Formula; Space group; System; Theory; Remark; Result; experiment
Co1 Fe2 Mn1(11-20) slab; #156; t_film = 4.9 Å; GGA-PBE; doubtful: it includes the strain energy of another functional's geometry; surface energy per unit area 3.96 J m⁻²; -
hexagonal diamond (carbon); -; neutral V(C) center, supercell of 72 atoms; r2SCAN+rVV10; -; largest local spin magnetic moment μ_spin 0.327 μ_B; -
ordered Mo0.5W0.5Se2; #164; Sb(Mo) center, x_Sb = 25%; PBE+D3(BJ); -; calculated energy gap between occupied and unoccupied states 0.000 eV; -
ordered Hf0.5Ti0.5O2(100) slab; #51; t_film = 5.8 Å; GGA-PBEsol; -; calculated E_gap 2.28 eV; Hf0.5Ti0.5O2 (orthorhombic, Pbcn): optical gap 3.42 eV (film, as deposited, indirect allowed transition, XPS Hf:Ti 0.48:0.52, optical absorption)
Sc4In3N7; C2/m; neutral Sc-on-In antisite (site 2 of 2), 28-atom cell; r2SCAN+rVV10; -; "calculated widest gap in the density of states around EF 1.572 eV; calculated energy gap between occupied and unoccupied states 1.572 eV"; -
Pd1 Si2 Ti1(010) slab; #26; t_film = 9.6 Å; GGA-PBE; -; density of states N(E) averaged over approximately EF ± 0.2 eV 0.556 states/eV per atom; -
indium(I) iodide (InI); #63; (001) surface plane, t_film = 4.7 Å; r²SCAN; -; "mean distance to the closest neighbouring atom 3.158 Å; slab thickness d between the centres of the outermost atoms 2.620 Å; minimum interatomic distance 3.158 Å"; -
Ni1 Si2 Ti1(100) slab; #31; t_film = 5.7 Å; LDA; -; workfunction 4.67 eV; -
calcium diantimonide (CaSb2); #63; (100) surface plane, t_film = 11.4 Å; GGA-PBEsol; -; "mean distance to the closest neighbouring atom 3.057 Å; slab thickness d between the centres of the outermost atoms 9.386 Å; minimum interatomic distance 2.870 Å"; -
Li7 Mg1; #187; Zn(Mg) center, on 1 of 6 sublattice sites; PBE+D4; -; density of states N(E) averaged over approximately EF ± 0.4 eV 0.430 states/eV per atom; -
wurtzite boron nitride; -; neutral V(N) center, supercell of 48 atoms; optB86b-vdW; -; "net spin magnetisation per cell 1 μ_B; largest local spin magnetic moment μ_spin 0.354 μ_B"; -
zinc-blende AlAs; F-43m; (110) surface, 22.3 Å film; GGA-PBE; -; VBM depth below vacuum 5.31 eV; AlAs (F-43m): ionisation energy 6 eV
Ge2 Sn1; #156; In(Sn) center (site 2 of 2), on 1 of 8 sublattice sites; GGA-PBE; -; density of states N(E) averaged over approximately EF ± 0.4 eV 0.131 states/eV per atom; -
ordered Mg0.5Zn0.5S0.5Se0.5(11-20) slab; #156; t_film = 10.1 Å; SCAN; -; calculated lowest direct bandgap 2.933 eV; -
C1 Si5; #156; -; GGA-PBEsol; -; "a-axis lattice constant 3.574 Å; lattice parameter c 9.012 Å"; -
ordered Mg0.25Cd0.75O(010) slab; #38; t_film = 8.7 Å; r2SCAN+D3(BJ); doubtful: the gap is so narrow that the bands may be crossed or inverted; calculated E_gap 0.02 eV; -
Au1 Zr2(001) slab; #139; t_film = 11.4 Å; LDA; -; surface energy per unit area 2.47 J m⁻²; -
corundum-type Ti2O3; R-3c; (0001) surface, 7.0 Å film; revPBE; -; calculated E_gap 0.00 eV; bulk Ti2O3 (R-3c): band gap 0.1 eV
ordered Zr0.2Ti0.8N(001) slab; #87; t_film = 4.3 Å; PW91; doubtful: it includes the strain energy of another functional's geometry; surface energy per unit area 1.33 J m⁻²; -
TaNbN2; P-6m2; (11-20) surface, 7.4 Å film; GGA-PBE; -; density of states N(E) averaged over approximately EF ± 0.2 eV 0.536 states/eV per atom; -
Se2 Sn1 Te2 Zr1; #6; nanosheet, 1L; r²SCAN; doubtful; workfunction 5.51 eV; -
Cu1 O4 Sn3; #25; -; MACE-MPA-0 (machine-learned potential); doubtful: it includes the strain energy of another functional's geometry; formation enthalpy -1.19 eV/atom; -
Al1 Bi1 Ni1 Pd1(100) slab; #31; t_film = 8.3 Å; PET-OMat-S (machine-learned potential); -; surface energy per unit area 0.95 J m⁻²; -
ordered InSe0.5S0.5; #6; nanosheet, 1L; r2SCAN+D3(BJ); -; cleaving energy 0.25 J m⁻²; -